α-cristobalite GeO2 (space group P41212), -1.6% uniaxial strain along [110]
functional: DFT-PBEsol
energy relative to the unstrained structure: 0.347 meV/atom
uniaxial stress (tension positive): -0.466 GPa

Hf2S (hafnium sulfide) (space group P63/mmc), +0.75% shear, axes [0001] and [11-20]
functional: PET-OMat-S (machine-learned potential)
energy relative to the unstrained structure: 0.358 meV/atom
stress in shear: 0.726 GPa

intermetallic Pt2AgAuGa4 (space group Pm), +2% biaxial strain parallel to (010)
functional: r²SCAN+SOC
remark: doubtful
energy relative to the unstrained structure: 5.240 meV/atom

intermetallic Ru2AgCu3 (space group Amm2), -1.5% strain applied along the [001] axis
functional: PET-OMat-S (machine-learned potential)
energy relative to the unstrained structure: 1.497 meV/atom
uniaxial stress (tension positive): -2.273 GPa

intermetallic Co2Al3 (space group P-3m1), +1% biaxial strain parallel to (11-20)
functional: MACE-MPA-0 (machine-learned potential)
energy relative to the unstrained structure: 2.266 meV/atom
mean in-plane stress (negative in compression): 2.596 GPa

intermetallic WRuCu (space group I4mm), +2% biaxial strain in (110), no Poisson relaxation
functional: DFT-r2SCAN
remark: doubtful
energy relative to the unstrained structure: 19.79 meV/atom

Cd3Zn2Se2Te3 (space group R3m), +6.75% shear, axes [1-100] and [0001]
functional: DFT-PBEsol
energy relative to the unstrained structure: 6.185 meV/atom
stress in shear: 0.986 GPa

intermetallic RuAl2 (space group I4/mmm), +0.75% biaxial strain parallel to (100)
functional: PET-OMat-S (machine-learned potential)
energy relative to the unstrained structure: 1.389 meV/atom
mean in-plane stress (negative in compression): 2.081 GPa

SnSeO (space group P31), -0.5% biaxial strain parallel to (0001)
functional: MACE-MPA-0+D3(BJ) (machine-learned potential)
energy relative to the unstrained structure: 0.138 meV/atom
mean in-plane stress (negative in compression): -0.181 GPa

SnO2 (tin oxide) (space group Fd-3m), +4.5% shear, axes [110] and [001]
functional: rigid-ion Morse (force field)
energy relative to the unstrained structure: 7.042 meV/atom
stress in shear: 3.308 GPa

Mo3W3Si2 (space group R32), -1% biaxial strain in the (0001) plane
functional: DFT-r2SCAN
energy relative to the unstrained structure: 4.440 meV/atom
mean in-plane stress (negative in compression): -4.900 GPa

intermetallic Co5In2Ni (space group R3m), +1% biaxial strain parallel to (10-10)
functional: PET-OMat-S (machine-learned potential)
energy relative to the unstrained structure: 1.364 meV/atom
mean in-plane stress (negative in compression): 1.612 GPa